Calculated properties

We ran r2SCAN+rVV10//rev-vdW-DF2 on gaseous GaC7H17O2 in the saturated vapor over solid Ga2(mmp)2(Me)4 (molecular crystal, space group P21/c, 2 formula units per primitive cell, hypothetical packing copied from the In analogue) (remark: the same calculation in rev-vdW-DF2 missed its lab check on differences between like compounds; melting and decomposition are ignored) and found that its mole fraction (at the temperature where the vapor pressure is 1 Torr) is 0.0036.

We ran HSE06 on a rhodium substitutional on gallium (Rh_Ga) in ZnGaInO4 (P2/m) (Ga and Zn ordered in rows, charge +1, spin 1/2, about Cs symmetry, nucleus: Rh with 5 O at 1.86 to 2.05 Å, part of the defect and with the most spin) and found that its net spin on the atom (in its Voronoi cell) is 0.652 electrons, its net s spin on the atom (in its PAW sphere) is 0.001 electrons, its net p spin on the atom (in its PAW sphere) is 0.014 electrons, its net d spin on the atom (in its PAW sphere) is 0.622 electrons and its net f spin on the atom (in its PAW sphere) is 0.001 electrons.